Calculated properties

Within PBE+U, LuScFe2O6 in P1 is found to have a unit-cell parameter a of 5.918 Å, a cell length b of 5.918 Å and a cell length c of 11.68 Å.